Calculated properties

GaVZr (P4/nmm)
functional: HSE
remark: without LO-TO splitting
top optical phonon: 272 cm-1

SnHgK2Se4 (I-42m), P = 1 GPa
functional: GGA-PBEsol
remark: without LO-TO splitting
top optical phonon: 235 cm-1

Zn6CdSe7 (R3m)
functional: PET-OMAD-S (machine-learned potential)
remark: without LO-TO splitting
top optical phonon: 240 cm-1

ordered In0.4Ga0.6Sb (I-4m2)
functional: GGA-PBEsol
remark: without LO-TO splitting
top optical phonon: 214 cm-1

MnP-type VS, -0.5% (001) biaxial strain
functional: GGA-PBEsol
remark: without LO-TO splitting
top optical phonon: 415 cm-1

Al2Rh3Nb (P4/mmm), constrained to the NbRh3Ga2 lattice
functional: SevenNet-0 (machine-learned potential)
remark: without LO-TO splitting
top optical phonon: 354 cm-1

ordered Sr0.8Ba0.2S (I4/mmm)
functional: GGA-PBEsol
remark: without LO-TO splitting
top optical phonon: 262 cm-1

Hf4InPtN2 (P-6m2)
functional: GGA-PBEsol
remark: without LO-TO splitting
top optical phonon: 521 cm-1

Au3Hf2Mg (P4/mmm)
functional: N12
remark: without LO-TO splitting
top optical phonon: 233 cm-1

CdLiRbS2 (I-4m2)
functional: GGA-PBEsol
remark: without LO-TO splitting
top optical phonon: 339 cm-1

GaLaF6 (R-3)
functional: AM05
remark: without LO-TO splitting
top optical phonon: 619 cm-1

TiAl2MgO6 (R3), under uniaxial strain of -1.2% in the [0001] direction
functional: HSE
remark: without LO-TO splitting
top optical phonon: 740 cm-1